Computed values

compound, symmetry, system, method, result
TaSn4S5Se5, Cm, "ultrathin sheet, 1-layer", SG4, density of states within about 0.2 eV of the Fermi level 0.112 states/eV per atom
MgYNiCu (110), F-43m, film 11.4 angstroms in thickness, WC, density of states within about 0.2 eV of the Fermi level 0.712 states/eV per atom
Zr2Zn3 (001), Cmcm, film 8.4 angstroms in thickness, HSE06, density of states within about 0.2 eV of the Fermi level 0.907 states/eV per atom
WMo2Ge4Si2, Fmm2, "(110) surface, 8.0 Å film", LDA, density of states within about 0.2 eV of the Fermi level 0.500 states/eV per atom
CaIn2Ge2, P-3m1, -, r2SCAN+D3(BJ)-ATM, density of states within about 0.2 eV of the Fermi level 0.098 states/eV per atom
Ba2ZnAl (11-20), R3m, film 8.9 angstroms in thickness, LDA, density of states within about 0.2 eV of the Fermi level 1.235 states/eV per atom
TaNbCo (110), Fmmm, film 8.5 angstroms in thickness, r2SCAN, density of states within about 0.2 eV of the Fermi level 1.030 states/eV per atom
HfCrS2Te2, P2/m, "sheet, 2 layers", r2SCAN+rVV10, density of states within about 0.2 eV of the Fermi level 0.347 states/eV per atom; spin polarisation near the Fermi level 49.46 %; largest spin moment on one atom 2.941 μB